Computed values

| compound | system | functional | result |
|---|---|---|---|
| gaseous Ba(iPrCp)2 | - | PBE0-D3(BJ) | dipole moment 4.06 D; HOMO energy -5.56 eV; calculated HOMO-LUMO gap 4.69 eV; zero-point energy 877.4 kJ/mol; standard entropy at 298 K 591 J/(mol K); harmonic wavenumber of the strongest infrared band 761 cm-1 |
| gaseous Al(PH3) | name: (phosphine)aluminium | ωB97M-V without VV10//ωB97X-D3(BJ) | dipole moment 2.10 D |
| gaseous Ga2(mmp)2Cl4 | from the crystal with space group P21/c, 2 formula units per primitive cell | rev-vdW-DF2 | dipole moment 0.00 D; lowest harmonic wavenumber 25 cm-1; mean Ga-Cl bond length 2.175 Å; mean Ga-O bond length 2.056 Å |
| gaseous Zn2(C6H19N4Si)2(Et)2 (C6H19N4Si has SMILES CN(C)[Si]([NH-])(N(C)C)N(C)C) | from the crystal with space group P21/c, 2 formula units per primitive cell | rev-vdW-DF2 | dipole moment 0.00 D; mean Zn-C bond length 1.977 Å; mean Zn-N bond length 2.204 Å |
| gaseous Ru(dmbd)(CO) | name: carbonyl(2,3-dimethylbutadiene)ruthenium | ωB97M-V without VV10//ωB97X-D3(BJ) | dipole moment 3.61 D |
| single gas-phase pair of neutral H and Kr atoms | lowest-energy state found, μ > 0 for Kr(δ+) polarity | scalar-relativistic r²SCAN | dipole moment (0.25 Å apart) 1.10 D; dipole moment (0.3 Å apart) 1.22 D; dipole moment (0.35 Å apart) 1.44 D; dipole moment (0.4 Å apart) 1.74 D; dipole moment (0.45 Å apart) 2.09 D; dipole moment (0.5 Å apart) 2.40 D |
| an isolated pair of neutral He and Si atoms | lowest electronic state found, positive if the Si end is positive | scalar-relativistic r²SCAN | dipole moment (0.6 Å apart) -1.48 D; dipole moment (0.7 Å apart) -1.66 D; dipole moment (0.8 Å apart) -1.79 D; dipole moment (0.9 Å apart) -1.88 D; dipole moment (1 Å apart) -1.91 D; dipole moment (1.1 Å apart) -1.89 D |
| gaseous IrF5 | name: iridium pentafluoride | ωB97M-V without VV10//ωB97X-D3(BJ) | dipole moment 1.29 D |
| gaseous Ir(MeCp)(C4H6) | name: (butadiene)(methylcyclopentadienyl)iridium | ωB97M-V without VV10//ωB97X-D3(BJ) | dipole moment 1.55 D |
| gaseous Mo(OH)2Cl3 | - | ωB97X-D3(BJ) | dipole moment 2.37 D |
| single gas-phase pair of neutral Cl and V atoms | lowest-energy state found, μ > 0 for V(δ+) polarity | scalar-relativistic r²SCAN | dipole moment (0.2 Å apart) -3.08 D; dipole moment (0.25 Å apart) -1.53 D; dipole moment (0.3 Å apart) -2.11 D; dipole moment (0.35 Å apart) -2.09 D; dipole moment (0.4 Å apart) 0.37 D; dipole moment (0.45 Å apart) 4.43 D |
| gaseous Ir(iPr-amd) | name: (N,N'-diisopropylacetamidinato)iridium | ωB97M-V without VV10//ωB97X-D3(BJ) | dipole moment 2.46 D |
| single gas-phase pair of neutral Ti and Ni atoms | lowest-energy state found, μ > 0 for Ni(δ+) polarity | scalar-relativistic r²SCAN | dipole moment (1.8 Å apart) -1.52 D |
| an isolated pair of neutral H and Li atoms | lowest electronic state found, positive if the Li end is positive | scalar-relativistic r²SCAN | dipole moment (1.2 Å apart) 5.14 D |
| gaseous SeBr | - | PBE0-D3(BJ) | dipole moment 0.23 D; HOMO energy -6.70 eV; calculated HOMO-LUMO gap 2.27 eV; zero-point energy 2.0 kJ/mol; standard entropy at 298 K 256 J/(mol K); harmonic wavenumber of the strongest infrared band 334 cm-1 |
| gaseous SiH(OSiH3) | name: hydrido(siloxo)silicon | ωB97M-V without VV10//ωB97X-D3(BJ) | dipole moment 0.68 D |